Computed values

We ran DFT-PBEsol on tetragonal Y4SbS3 (I4/mmm) and found that its wavenumber of the lowest-lying optical phonon at the Brillouin zone centre (negative if imaginary) is 69.15 1/cm, its phonon contribution to the basal-plane electrical resistivity at 300 K is 33.74 μΩ cm, its 300 K lattice-scattering resistivity along c is 44.87 μΩ cm, its electron-phonon coupling constant λ is 0.671 and its 300 K electron mean free path is 3.987 nm.
When rhombohedral ordered PbSe0.5Te0.5 (R-3m) (+3% equibiaxial strain in (0001), other strain components zero) is calculated with DFT-PBEsol, the wavenumber of the lowest-lying optical phonon at the Brillouin zone centre (negative if imaginary) is -27.66 1/cm.
We ran HISS on rock-salt indium monotelluride (uniaxial strain ε = -2% along [111]) and found that its wavenumber of the lowest-lying optical phonon at the Brillouin zone centre (negative if imaginary) is 74.53 1/cm.
We ran HSE06+D3(BJ) on SnSSe (P-3m1) and found that its wavenumber of the lowest-lying optical phonon at the Brillouin zone centre (negative if imaginary) is 30.72 1/cm.
When rhombohedral lithium iron fluoride LiFeF6 (R-3) is calculated with PBEsol0, the wavenumber of the lowest-lying optical phonon at the Brillouin zone centre (negative if imaginary) is 84.78 1/cm.
We ran DFT-r2SCAN on tetragonal ordered Rb0.5Na0.5HCl2 (I422) and found that its wavenumber of the lowest-lying optical phonon at the Brillouin zone centre (negative if imaginary) is -65.88 1/cm, its direction-averaged optical dielectric constant is 2.485, its n∞ (orientational average) is 1.576 and its double refraction (ne − no) is -0.130.
We ran DFT-r2SCAN on monoclinic magnesium niobium oxide Mg3Nb2O8 (C2/m) (uniaxially strained by -4.5% along [001], zero transverse strain) and found that its wavenumber of the lowest-lying optical phonon at the Brillouin zone centre (negative if imaginary) is 127.9 1/cm.
When Ag4Al (Immm) is calculated with DFT-PBEsol, the wavenumber of the lowest-lying optical phonon at the Brillouin zone centre (negative if imaginary) is 61.33 1/cm.